Simulation summary

| Compound | Space group | Functional | Result |
|---|---|---|---|
| Mn2GeCl6 | C2/m | r²SCAN+U+rVV10 | Cl 3p-band center vs. VBM (occupied states) -2.67 eV |
| Ag3CuZn4 | P4/mmm | DFT-r2SCAN | lightness (L*) 85; CIE a* 5; CIELAB b* 8; CIELAB chroma C* 10 |
| CrRhTaTi | F-43m | DFT-r2SCAN | unscreened Drude plasma energy 2.97 eV; lowest-energy plasmon 10.54 eV; solar-weighted absorptance of an optically thick sample 37 %; luminous transmittance of a 10 nm thick film 8 %; mean imaginary dielectric constant ε₂ due to interband transitions at wavelengths of 800 to 2500 nm 49 |
| Br5Cs3I2Sn2 | I4/mmm | r²SCAN+rVV10 | hull distance 0.0 meV atom⁻¹; crystal binding energy relative to isolated atoms 3.03 eV per atom; density 4.25 g/cc; E_form (SOC) -1.387 eV per atom |
| Ge4Ir3La2Sc | P-4m2 | DFT-r2SCAN | Ir 5d orbital occupancy per atom 8.1; barycentre of the filled part of the Ir 5d band referenced to the Fermi energy -2.74 eV; Ge 4s orbital occupancy per atom 1.4; barycentre of the filled part of the Ge 4s band referenced to the Fermi energy -9.03 eV; Ge 4p orbital occupancy per atom 2.9; barycentre of the filled part of the Ge 4p band referenced to the Fermi energy -3.28 eV |
| Ca2MnRh3As4 | P-4m2 | DFT-r2SCAN | nearest-neighbour bond length d(Rh–As) 2.44 angstrom; nearest-neighbour bond length d(Mn–As) 2.56 angstrom; nearest-neighbour bond length d(Ca–As) 3.22 angstrom |
| F6NaPtRb | P312 | DFT-r2SCAN | cohesive energy per atom with spin-orbit coupling (SOC) 3.70 eV per atom |
| Nb5Ta2Ti4 | P-1 | DFT-r2SCAN | average atomic basin volume of titanium from Bader analysis 12.8 Å^3; average atomic basin volume of tantalum from Bader analysis 21.4 Å^3; average atomic basin volume of niobium from Bader analysis 20.2 Å^3 |